{"compound": "orthorhombic VPt3", "space_group": "Fmmm", "method": "PBEsol+DMFT", "computed bandgap [eV]": 0.00}
{"compound": "orthorhombic Cu2GeS2Se", "space_group": "Imm2", "method": "MACE-MPA-0 (machine-learned potential)", "E_f [eV per atom]": -0.32}
{"compound": "tetragonal Rh2CoAl3", "space_group": "P4/mmm", "method": "LDA", "average DOS within approximately ±0.2 eV of the Fermi level [states/eV per atom]": 0.321, "maximum local spin moment [μB]": 0.000}
{"compound": "tetragonal Tl2MnSnS4", "space_group": "I-42m", "method": "PBEsol", "electron band mass [m_0]": 0.37}
{"compound": "tetragonal K2HgSiSe4", "space_group": "I-42m", "system": "+1.2% uniaxial strain along [001]", "method": "HSE06", "computed bandgap [eV]": 2.63}
{"compound": "orthorhombic NbTa2Ru3", "space_group": "Cmmm", "method": "r²SCAN", "V/N [Å3/atom]": 15.9}
{"compound": "tetragonal CaZrGa", "space_group": "P4/nmm", "method": "HSE06", "remark": "without LO-TO splitting", "ω_max(Γ) [cm-1]": 219}
{"compound": "rocksalt HfN", "space_group": "Fm-3m", "system": "+1% biaxial strain in the (111) plane", "method": "r²SCAN", "bulk resistivity × MFP, basal plane [10⁻¹⁶ Ω m²]": 6.679, "out-of-plane (c-axis) ρλ product [10⁻¹⁶ Ω m²]": 6.885, "E(ε) − E(0) [meV/atom]": 3.563, "average in-plane stress (σxx + σyy)/2 (tensile > 0) [GPa]": 4.777}